r2SCAN run on Pt2CoZr (P4/mmm) finished: average partial charge on zirconium by Bader partitioning = 1.83 e, average partial charge on cobalt by Bader partitioning = 0.12 e, average partial charge on platinum by Bader partitioning = -0.98 e
r2SCAN run on CuCo2Sc3 (P4/mmm) finished: shortest Sc–Co distance = 2.70 Å, shortest Sc–Cu distance = 2.81 Å
r2SCAN run on Pd3K2S4 (Fddd) finished: elastic stiffness C11 = 58.1 GPa, elastic stiffness C12 = 39.2 GPa, elastic stiffness C13 = 15.5 GPa, elastic stiffness C22 = 55.2 GPa, elastic stiffness C23 = 12.7 GPa, elastic stiffness C33 = 31.1 GPa
r2SCAN run on FeTa6As2 (P-62m) finished: bulk modulus = 217 GPa
r2SCAN+rVV10 run on PtLa2Te (R3m) finished: number of electrons in occupied 5s states per Te atom = 1.7, DOS-weighted average of E − EF over occupied Te 5s states = -11.41 eV, number of electrons in occupied 5p states per Te atom = 4.5, DOS-weighted average of E − EF over occupied Te 5p states = -3.03 eV
r2SCAN run on Zn3Ag4Zr2 (Fmmm) finished: Zr-4d N(EF) per eV per Zr atom = 1.11, Ag-4d N(EF) per eV per Ag atom = 0.046, Zn-3d N(EF) per eV per Zn atom = 0.012
r2SCAN run on Ag2RuO4 (C2/m) finished: absorptive part of the interband relative permittivity at 3 eV = 5.5, absorptive part of the interband relative permittivity at 5 eV = 5.6
r2SCAN+SOC run on LiTlCl4 (C2/m) finished: SOC-corrected r2SCAN band gap = 2.47 eV
r2SCAN run on BaPt2Ge2 (C2/m) finished: average partial charge on barium by Bader partitioning = 1.37 e, average partial charge on platinum by Bader partitioning = -0.87 e, average partial charge on germanium by Bader partitioning = 0.18 e
r2SCAN+rVV10 run on Rb4TlLa3S8 (R-3m) finished: mh (∥ ab) = 1.6 m0, hole effective mass along the c axis = 4.9 m0
r2SCAN run on Ni5InSe (P4/mmm) finished: CIE L* = 82, colour parameter a* = -1, b* coordinate in CIELAB colour space = 13, metric chroma C*ab = 14
r2SCAN run on Hf2RhGe (P21/m) finished: ωp = 3.72 eV, RMS Fermi velocity = 3.67 ×10⁵ m/s, ρ0λ product = 14.1 ×10⁻¹⁶ Ω m², minimum plasma frequency = 3.25 eV, maximum plasma energy ħω_p = 3.99 eV, resistivity × MFP along the best axis = 12.7 ×10⁻¹⁶ Ω m²
r2SCAN+rVV10 run on Ge2TeSe (R3m) finished: number of electrons in occupied 4s states per Ge atom = 1.8, occupied Ge 4s band centre relative to the VBM = -7.64 eV, number of electrons in occupied 4p states per Ge atom = 2.1, number of electrons in occupied 5s states per Te atom = 1.7, occupied Te 5s band centre relative to the VBM = -11.98 eV, number of electrons in occupied 5p states per Te atom = 4.0
r2SCAN run on Zn9Au2Y3 (Immm) finished: reflectance at 450 nm = 57 %, reflectance at 550 nm = 60 %, reflectance at 633 nm = 65 %, reflectance at 650 nm = 65 %
r2SCAN+rVV10 run on Bi2Ca5Sb2 (Cmce) finished: Ca-3d N(EF) per eV per Ca atom = 0.14, Bi-6s N(EF) per eV per Bi atom = 0.003, Bi-6p N(EF) per eV per Bi atom = 0.11, Sb-5s N(EF) per eV per Sb atom = 0.050, Sb-5p N(EF) per eV per Sb atom = 0.38
HSE06 run on VMg3I8 (R-3m) finished: theoretical Eg = 3.81 eV
r2SCAN+rVV10 run on CsPbIBr2 (P4/mbm) finished: average partial charge on cesium by Bader partitioning = 0.86 e, average partial charge on lead by Bader partitioning = 1.14 e, average partial charge on iodine by Bader partitioning = -0.63 e, average partial charge on bromine by Bader partitioning = -0.68 e
r2SCAN shifted to the HSE06 gap run on InBiBa4O8 (Cmmm) finished: index of refraction along a at a wavelength of 589 nm = 2.11, real part of the refractive index for E ∥ b at 589 nm = 2.15, refractive index for 589 nm light polarised parallel to the c-axis = 2.11
r2SCAN+rVV10 run on Ca3TlI8 (R-3m) finished: λ at the reflectance dip = 600 nm, R_min at the reflectivity dip = 9 %
r2SCAN run on Ni5Hf (P6/mmm) finished: spin contribution to the total magnetic moment with SOC = 1.66 μB per formula unit
r2SCAN run on L21 SnPd2Y finished: reflectance at 450 nm = 24 %, reflectance at 550 nm = 55 %, reflectance at 633 nm = 57 %, reflectance at 650 nm = 58 %
r2SCAN+rVV10 run on NiZnCu2Te4 (I-42m) finished: elastic shear modulus = 10.8 GPa, modulus of elasticity = 30.4 GPa, transverse contraction ratio = 0.41, density = 6.32 g/cm3, bulk modulus of elasticity = 57.9 GPa, AU = 2.1
HSE06 run on Cr8Fe3MgO16 (P-4m2) finished: theoretical Eg = 2.75 eV
r2SCAN shifted to the HSE06 gap run on Pa4Na3KO12 (Im-3) finished: E_onset (direct absorption, α = 10/μm) = 5.82 eV, absorption coefficient at 589 nm from direct transitions = 0.00 per μm, limiting efficiency of a 0.5-micrometre-thick solar cell based on the direct absorption spectrum = 0.0 %